DFT results

We ran DFT-r2SCAN on Ti$_2$MoVN$_4$ (space group P3m1) (lattice parameters set to Cr$_2$MoVN$_4$ values) and found that its lowest optical phonon at the zone centre (negative if imaginary) is 174.2 cm⁻¹. When Zr$_4$Cr (space group R$\bar{3}$m) is calculated with DFT-r2SCAN, the volume is 20.6 Å³/atom. We ran DFT-PBEsol on CaOs2Al3 (space group P4/mmm) and found that its lowest optical phonon at the zone centre (negative if imaginary) is 83.23 cm⁻¹. We ran DFT-r2SCAN on As2 In2 K1 O1 Rb1 (space group #8) (+0.75% shear strain between [010] and [100]) (remark: without LO-TO splitting) and found that its highest zone-center phonon frequency is 583 cm-1.